First-principles data

At the vdW-DF2 level, Ni6CuAgAl4 (I4/mmm) shows a formation energy of -0.40 eV/atom.

According to rev-vdW-DF2, VSn2PtTe8 (P3m1) has a formation energy of -0.20 eV/atom.

At the r2SCAN meta-GGA level, Zr5Sb (Cmmm) shows a formation energy of -0.30 eV/atom.

According to r2SCAN meta-GGA, Ti6IrBi (Pm-3) has a formation energy of -0.38 eV/atom.

According to HSE06 hybrid DFT, Ni5Al3 (P3m1) (remark: doubtful) has a formation energy of -0.19 eV/atom.

According to GGA-PBEsol, Pt5NiCu4 (P4/mmm) has a formation energy of -0.11 eV/atom.

According to OFR2, YCuZnAl2 (I4mm) (remark: doubtful: it includes the strain energy of another functional's geometry) has a formation energy of -0.47 eV/atom.

At the MACE-MPA-0+D3(BJ) (machine-learned potential) level, In3Se2S (P3m1) shows a formation energy of -0.53 eV/atom.

According to PET-OMat-S (machine-learned potential), MnFe (Pm-3m) has a formation energy of 0.08 eV/atom.

According to r2SCAN meta-GGA, Co5CuAl4 (P4/mmm) has a formation energy of -0.36 eV/atom.

According to r2SCAN meta-GGA, Li2HgSiS2Se2 (Fmm2) has a formation energy of -0.92 eV/atom.

At the PET-MAD-S 1.6 (machine-learned potential) level, KrF2 (Fm-3m) (remark: doubtful: it includes the strain energy of another functional's geometry) shows a formation energy of 0.71 eV/atom. In experiments on KrF2 (solid), the formation enthalpy is 15.5 kJ/mol (298 K).